First-principles data

Within r2SCAN + T-matrix and Boltzmann transport, a vanadium dopant on a Hf site in monoclinic hafnium oxide (charge state +1, free-carrier scattering neglected, defect concentration 1 × 10²⁰ cm⁻³, directionally averaged) (remark: this method missed its lab check on dopants that give free carriers; the defect's scattering is probably a little low; the host's anharmonic force constants fit less well than usual) is found to have a kL (T = 200 K) of 15.9 W m-1 K-1, a kL (T = 400 K) of 8.31 W m-1 K-1 and a kL (T = 600 K) of 5.81 W m-1 K-1. Be on a lattice site in silicon (defects of charge -2 at 1 × 10²⁰ cm⁻³, no scattering by free electrons or holes) was studied in HSE06 (partly with r2SCAN force constants) + T-matrix and Boltzmann transport (remark: the same calculation in r2SCAN missed its lab check on dopants that give free carriers), where its kL (T = 200 K) equals 232 W m-1 K-1, its kL (T = 400 K) equals 103 W m-1 K-1 and its kL (T = 600 K) equals 65.9 W m-1 K-1. Within PBEsol (partly with r2SCAN force constants) + T-matrix and Boltzmann transport, a Co dopant on an In site in rhombohedral indium gallium zinc oxide (R3m) (ordered structural model, uncharged defects at 1 × 10²⁶ m⁻³, orientation-averaged) (remark: the same calculation in r2SCAN missed its lab check; the real, disordered material conducts heat much less well) is found to have a kL (T = 200 K) of 36.1 W m-1 K-1, a kL (T = 400 K) of 15.3 W m-1 K-1 and a kL (T = 600 K) of 9.63 W m-1 K-1. A H interstitial defect in gallium arsenide (defects of charge -1 at 1 × 10²⁰ cm⁻³, no scattering by free electrons or holes) was studied in HSE06 (partly with r2SCAN force constants) + T-matrix and Boltzmann transport (remark: the same calculation in r2SCAN missed its lab check on dopants that give free carriers; the defect's scattering is probably a little low; from a small supercell, whose images affect the defect strongly), where its kL (T = 200 K) equals 35.2 W m-1 K-1, its kL (T = 400 K) equals 20.3 W m-1 K-1 and its kL (T = 600 K) equals 14.3 W m-1 K-1.